First-principles data

Task: estimate the r2SCAN meta-GGA result for Y2Co4Si3P [P4mm] (+2% uniaxial strain along [110], other dimensions held).
Answer: density of states within about 0.2 eV of the Fermi level 0.488 states/eV per atom, spin polarisation near the Fermi level 31.36 %, largest spin moment on one atom 0.698 μB, energy relative to the unstrained cell 4.459 meV/atom and uniaxial stress, positive in tension 4.129 GPa